Compound; Space group; Case; Theory; Remark; Result
CsCl-type nickel monoaluminide; -; +0.75% equibiaxial strain in (111); PET-MAD-S 1.6 (machine-learned potential); -; "E_strained − E_unstrained 1.388 meV per atom; average of the two in-plane principal stresses (tension taken as positive) 2.528 GPa"
rhombohedral CaMn4O8; R-3m; -; PBEsol; -; "density of electronic states g(E) within roughly 0.4 eV on either side of the Fermi level 0.391 states/eV per atom; degree of spin polarisation around EF -98.61 %"
tetragonal ZrSi4GeN8; I-4; +1.6% equibiaxial strain in (001); GFN1-xTB (tight binding); -; "E_strained − E_unstrained 3.058 meV per atom; average of the two in-plane principal stresses (tension taken as positive) 2.738 GPa"
tetragonal Pb3MgSnS5; I4mm; -; PBEsol; -; ΔHf -0.67 eV/atom
TiTe2; -; sheet; PBEsol; -; E_vac − EF 4.85 eV
rhombohedral NbSSe; R3m; -1.6% equibiaxial strain in (0001); LDA; -; "density of electronic states g(E) within roughly 0.2 eV on either side of the Fermi level 0.855 states/eV per atom; Fermi-surface average of vF 2.398 10⁵ m/s"
tetragonal ZrWO5; I4mm; -; PBE; doubtful; hole effective mass (harmonic mean over directions) 1.573 m0
orthorhombic ScAuSTe; Pmm2; -; PET-OMAD-S (machine-learned potential); -; "GH 29.78 GPa; VRH Young's modulus 73.95 GPa; Hill-averaged Poisson ratio 0.241; longitudinal wave speed cL in a polycrystal 3.397 km s⁻¹; transverse elastic wave velocity in the polycrystal 1.983 km s⁻¹; θD^el 233.7 K"